monoclinic KCrF3 by r²SCAN+U => formation energy -2.87 eV atom⁻¹
orthorhombic Ba2Sc2O5 (Pbam) by r²SCAN+rVV10 => formation energy -3.49 eV atom⁻¹
cubic Sb4SiSe8 (F-43m) by r²SCAN+rVV10 => formation energy -0.30 eV atom⁻¹
Ba2AgO3 (Immm) by HSE06 => formation energy -1.80 eV atom⁻¹
monoclinic Li3CaGa2 (C2/m) by r2SCAN => formation energy -0.32 eV atom⁻¹
Ag3Hf2F14 (P-1) by r2SCAN => formation energy -2.75 eV atom⁻¹
wolframite-type MnWO4 by r2SCAN => formation energy -2.30 eV atom⁻¹ [expt.: formation enthalpy -315.52 kcal/mol (298 K, derived using literature thermochemical data, hydrogen reduction equilibrium)]
monoclinic Sc3NiSi3 (C2/m) by r2SCAN => formation energy -0.89 eV atom⁻¹
hexagonal Li3FeSi2O7 (P63) by r2SCAN => formation energy -2.52 eV atom⁻¹
hexagonal Hf2ZnB2 (P-6m2) by r2SCAN => formation energy -0.64 eV atom⁻¹
tetragonal Ag2BeSiTe4 (I-4) by r2SCAN => formation energy -0.20 eV atom⁻¹
monoclinic YTa3O9 (P21/m) by r2SCAN => formation energy -3.31 eV atom⁻¹